Sn4CuMnSc2 (space group Amm2) / PBEsol / volumetric mass density 7.176 g/cm³ / nearest-neighbor distance averaged over all atoms 2.734 angstrom / unit-cell edge length a 7.255 angstrom / b 4.065 angstrom / c-axis lattice parameter 10.72 angstrom / mean Sn-site bond distance (CN = 12) 3.063 angstrom
B1 ZnTe / N12-SX / density of states within about 0.2 eV of the Fermi energy 0.374 states/eV per atom / average band velocity magnitude at EF 7.303 10⁵ m/s